Compound	Symmetry	Case	Theory	Remark	Result
SrAuF4	#140	oxygen on the fluorine site (O_F), 1 in every 16 substituted	r²SCAN	-	N(E) within ~0.4 eV of EF 0.344 states/eV per atom
Cd4ZnS4Te	R3m	(11-20) surface, 6.2 Å film	HISS+SOC	-	VBM depth below vacuum 6.27 eV
NiCuAl4	#164	-	EAM (force field)	doubtful: it relaxed to a cell whose proportions differ from the given one's by over 8%	stiffness matrix element C44 33.47 GPa; Poisson's ratio (Voigt–Reuss–Hill average) 0.329; longitudinal acoustic velocity (polycrystalline average) 5.743 km/s; polycrystalline transverse sound velocity 2.900 km/s; θD from elastic constants 392.5 K
BaInGaO4	#74	-	DFT-LDA	doubtful: it includes the strain energy of another functional's geometry	mixing energy relative to BaIn2O4 and BaGa2O4 in the Fd-3m structure -2.902 meV per atom
ScRh4Ga3	#166	neutral scandium vacancy (V_Sc), vs. pure elements, 32 atoms/cell	r²SCAN	-	formation enthalpy 2.80 eV
Mg10SeSTe8	#21	-	HSE	-	mixing energy relative to Mg5STe4 and Mg5SeTe4 in the I-4m2 structure -0.152 meV per atom
TiAu4	I4/m	-	r²SCAN	-	cell volume per atom 17.0 Å3/atom
Sr2MgZn	R3m	-	GGA-PBEsol	-	cell volume per atom 36.8 Å3/atom
CsRb4CuSb2	#166	-	optB88-vdW	-	mixing energy relative to Cs5CuSb2 and Rb5CuSb2 in the R-3m structure -8.758 meV per atom
MgCdCu3Ga	P63mc	-	r²SCAN	-	cell volume per atom 14.6 Å3/atom
InGa5P2As4	Cm	neutral Ga vacancy (site 4 of 5), 36-atom cell	GGA-PBEsol	-	theoretical max. energy gap near EF 0.535 eV; theoretical highest occupied to lowest unoccupied eigenvalue gap 0.000 eV
low-temperature CrI3	-	free-standing 2D crystal, 2-layer slab	rVV10	-	VBM depth below vacuum 5.84 eV
Au2ZnAt4	#121	-	GGA-PBEsol	-	minimum optical phonon frequency ω_min at the Γ point (imaginary modes negative) 21.30 cm⁻¹
PrCu9Cd2	P4/mbm	-	GGA-PBEsol	-	cell volume per atom 14.2 Å3/atom
CsLiCl2	#129	-	HSE	-	theoretical minimum direct band gap 6.619 eV
Ir8Pt	C2/m	-	GFN1-xTB (tight binding)	-	cell volume per atom 15.6 Å3/atom
BaLaNi2As2(11-20) surface	#164	film 8.2 angstroms in thickness	r²SCAN	-	N(E) within ~0.2 eV of EF 0.942 states/eV per atom
ZrNbGa(100) surface	#129	film 7.6 angstroms in thickness	HSE	doubtful: it includes the strain energy of another functional's geometry	surface energy per unit area 2.23 J/m2
V2PdAuS4	#164	tantalum on the vanadium site (Ta_V), 1 in every 8 substituted	MN15-L	-	N(E) within ~0.4 eV of EF 0.334 states/eV per atom
Ba4CaNb3O12	#229	tantalum on the niobium site (Ta_Nb), 1 in every 6 substituted	r²SCAN	-	unit cell dimension a 8.333 Å; mean distance between the dopant and its 6 nearest neighbours 2.015 Å; relative change in mean atomic volume 0.064 %
TaW4(100) surface	#87	film 10.7 angstroms in thickness	r²SCAN	-	WF 4.37 eV
Al4Zr3O12	#148	-	HSE	-	theoretical VBM–CBM gap 5.99 eV
BaCuBi(110) surface	#109	film 10.0 angstroms in thickness	r²SCAN	-	VBM depth below vacuum 3.49 eV
PbCd5S3Te3	#8	neutral cadmium vacancy (V_Cd) (site 4 of 5), vs. pure elements, 36 atoms/cell	MACE-MPA-0+D3(BJ) (machine-learned potential)	-	formation enthalpy 1.53 eV
K2PbSnAs2	P3m1	(11-20) surface, 8.4 Å film	HISS+SOC	-	theoretical VBM–CBM gap 1.06 eV
Hf3TiS5Se3	#8	free-standing 2D crystal, 2-layer slab	r2SCAN+D3(BJ)	-	theoretical minimum direct band gap 0.718 eV
CeZn2Al2	I4/mmm	(100) surface, 6.2 Å film	r²SCAN	doubtful: the cell isn't fully relaxed	N(E) within ~0.2 eV of EF 0.676 states/eV per atom; spin polarization near the Fermi level 6.82 %; largest local magnetic moment (spin contribution) 1.164 Bohr magnetons
NiAg2Cu4	R3m	(11-20) surface, 6.6 Å film	WC	-	net spin moment 0.05 μB/atom
Sc3AlO6	#36	chlorine on the oxygen site (Cl_O) (site 2 of 4), 1 in every 24 substituted	GGA-PBEsol	-	theoretical max. energy gap near EF 3.900 eV; theoretical highest occupied to lowest unoccupied eigenvalue gap 0.086 eV
Ti3NbC2N2	R3m	Si substituting for C (next to 6 Ti), 1 in 8	r2SCAN+D3(BJ)-ATM+SOC	-	N(E) within ~0.4 eV of EF 0.366 states/eV per atom
W2Mo5	#139	neutral molybdenum vacancy (V_Mo) (next to 8 W), supercell size: 35 atoms, chemical potential limit: Mo-rich	HSE	doubtful: it includes the strain energy of another functional's geometry	formation enthalpy 4.19 eV
TiPdNiGa	F-43m	neutral Ga vacancy, 32-atom cell, from the pure elements	r²SCAN	-	formation enthalpy 2.44 eV